First-principles data

When thorium-site yttrium (Y$_{\mathrm{Th}}$) in ThBiSe [P4/nmm] (1 in 8) is calculated with DFT-r2SCAN (remark: doubtful), the near-Fermi-level density of states (DOS, window half-width ≈ 0.4 eV) is 0.481 states/eV per atom.
We ran DFT-PBE on a neutral Li-on-Zn antisite in Li4Zn4As3P [P-43m] (24-atom cell, from the pure elements) (remark: doubtful: it includes the strain energy of another functional's geometry) and found that its formation energy is -0.17 eV.
We ran DFT-PBEsol on Bi substituting for Te (site 6 of 6) in Mo2SeTe3 [P3m1] (1 in 18) (remark: doubtful: it includes the strain energy of another functional's geometry) and found that its substitution energy is 1.32 eV.
When antimony-site germanium (Ge$_{\mathrm{Sb}}$) (next to 4 Al) in GaAl$_2$Sb$_3$ [I$\bar{4}$m2] (1 in 15) is calculated with DFT-r2SCAN, the cell length a is 4.351 Å, the lattice constant c is 18.32 Å, the mean distance between the dopant and its 4 nearest neighbours is 2.475 Å and the volume change per atom is -1.519 %.
We ran SCAN on the (11-20) surface of HgCdSeTe [R3m] (6.8 Å film) (remark: doubtful: it includes the strain energy of another functional's geometry) and found that its surface energy per unit area is 0.25 J/m^2.
When magnesium metagermanate [C2/m] is calculated with DFT-r2SCAN, the electron band mass is 0.36 m₀.
We ran DFT-PBEsol on a (11$\bar{2}$0)-oriented surface of GaBNSb [R3m] (3.5 Å film) and found that its VBM depth below vacuum is 4.90 eV.
When PdAgCuIn [P3m1] is calculated with PET-OMat-S (machine-learned potential), the frequency of the lowest Γ-point optical mode (negative values denote imaginary frequencies) is 61.27 cm^-1.
When a sheet of HgSiCSe [R3m] (1 layer) is calculated with PBE+rVV10L, the near-Fermi-level density of states (DOS, window half-width ≈ 0.2 eV) is 0.425 states/eV per atom.
When LiFeP [P4/nmm] is calculated with DFT-PBE, the near-Fermi-level density of states (DOS, window half-width ≈ 0.4 eV) is 0.496 states/eV per atom.
When GeSiC [Imm2] is calculated with MACE-MPA-0 (machine-learned potential), the atomic volume is 14.2 Å³/atom.
We ran DFT-PBEsol on a (11$\bar{2}$0)-oriented surface of HfTaN$_2$ [P$\bar{6}$m2] (4.5 Å film) and found that its average nearest-neighbor distance is 2.037 Å, its vertical distance between the film's topmost and bottommost nuclei is 2.942 Å and its minimum distance between any two atoms is 1.978 Å.